Calculated properties

Compound & Space group & System & Method & Result \\
\hline
beta-gallium sesquioxide & C2/m, No. 12 & Fe$_{Ga}$–Li$_{i}$ complex, charge +1, spin 5/2, on the Ga site with 6 O at a mean 2.00 Å, about C1 symmetry, nucleus: Ga with 4 O at 1.83 to 1.86 Å, 3.3 Å from the atom with the most spin & DFT-HSE06 & ⁶⁹Ga quadrupolar coupling constant C$_Q$ 13.3 MHz; η 0.71; Voronoi spin population of the atom 0.006 electrons; s contribution to the site's PAW-sphere spin magnetisation 0.002 electrons; local p-channel spin population (PAW-sphere projection) 0.003 electrons; d contribution to the site's PAW-sphere spin magnetisation 0.002 electrons \\
wurtzite gallium mononitride & P6$_3$mc, No. 186 & Pd$_{Ga}$ defect, charge +1, spin 1, about C3v symmetry, nucleus: Ga with 4 N at 1.93 to 1.98 Å, 3.18 Å from the atom with the most spin, mean of 3 alike & DD-PBE0 on HSE06 geometries & ⁶⁹Ga quadrupolar coupling constant C$_Q$ 14.0 MHz; Voronoi spin population of the atom -0.001 electrons \\